DFT results

Q: What does DFT-r2SCAN give for a pair made of an O-on-As substitution and a Si-on-Ga substitution in ZB GaAs (defect charge of 0)?
A: The Bader atomic charge at a single Ga site (distance to defect centre: 4.2 Å) is 0.66 e, the Bader atomic charge at a single As site (distance to defect centre: 4.5 Å) is -0.67 e, the Bader atomic charge at a single Ga site (distance to defect centre: 5.3 Å) is 0.67 e and the Bader atomic charge at a single Ga site (distance to defect centre: 5.9 Å) is 0.65 e.

Task: estimate the DFT-r2SCAN result for a vacancy on the P sublattice in cubic GaP (defect charge of +1) (remark: the vacancy's electrons may be shared out unevenly).
Answer: mean Bader charge on 2 Ga atoms at 2.1 Å from the defect centre 0.52 e, Bader atomic charge at a single Ga site (distance to defect centre: 2.6 Å) 0.69 e, Bader atomic charge at a single Ga site (distance to defect centre: 2.7 Å) 0.72 e, mean Bader charge on 2 P atoms at 3.7 Å from the defect centre -0.78 e, mean Bader charge on 5 P atoms at 3.8 Å from the defect centre -0.78 e and mean Bader charge on 5 P atoms at 3.9 Å from the defect centre -0.78 e

Q: What does r2SCAN on r2SCAN+rVV10 geometries give for a surface Ga atom (bonded to H and 3 O; 1.9 Å below the adsorbate-free surface's top heavy atom) beside reacted SiH(NMe2)3 (split into C6H18N3Si (on O and Zn) and H (on Ga)) on bare amorphous InGaZnO4 (coverage 0.86 per nm²) (remark: one small patch, and a learned potential made the glass; other products may be lower)?
A: The net Bader charge of the gallium atom in the ground state is 1.59 e and the Q$_{Bader}$ of Ga (final state, incl. core-hole charge) is 1.97 e.

Task: estimate the DFT-r2SCAN result for the Ga self-interstitial in α-GaN (charge +1, atom: Ga with 3 N at 1.90 to 2.10 Å and 6 Ga at 2.25 to 2.71 Å, part of the defect).
Answer: net Bader charge on Ga in the ground state 0.78 e and defect-induced change in the Bader charge on gallium -0.83 e

Task: estimate the DFT-r2SCAN result for a pair made of the H interstitial and the O self-interstitial in monoclinic Ga$_{2}$O$_{3}$ (defect charge of -1).
Answer: mean Bader charge on 2 Ga atoms at 2.7 Å from the defect centre 1.99 e, Bader atomic charge at a single O site (distance to defect centre: 2.8 Å) -1.30 e, Bader atomic charge at a single O site (distance to defect centre: 2.9 Å) -1.30 e, Bader atomic charge at a single O site (distance to defect centre: 3.3 Å) -1.31 e and mean Bader charge on 2 O atoms at 4.4 Å from the defect centre -1.30 e

Task: estimate the DFT-r2SCAN result for an extra Ga atom in hydrogenated amorphous silicon nitride (SiN:H) with 20% H (charge 0, mean over cells' lowest sites) (remark: the glass is a bond-switching model; the guest binds to a flaw of the glass in some cells).
Answer: Bader charge of Ga 0.91 e and spin moment of the whole cell (N↑ − N↓) 1 Bohr magnetons

Q: What does DFT-r2SCAN give for a Sn-on-In substitution in CuAu-I ordered GaInAs$_{2}$ (In and Ga in alternate (001) planes (the real alloy is mostly random), charge +1, atom: Ga with 4 As at 2.47 to 2.52 Å, 4.2 Å from the defect)?
A: The net Bader charge on Ga in the ground state is 0.68 e and the defect-induced change in the Bader charge on gallium is 0.00 e.

Task: estimate the DFT-r2SCAN result for an extra Ga atom in organosilicate glass (SiCOH) whose bridges are one-quarter CH$_{2}$ (+1 charge state, average over supercells) (remark: the glass is a bond-switching model).
Answer: Bader charge of Ga at the highest-energy point of the migration path 0.84 e, saddle-point net spin moment for migration 0 Bohr magnetons, nearest-neighbor distance of Ga at the transition state of migration 2.28 Å and elastic strain energy of the glass network at the migration transition state 0.51 eV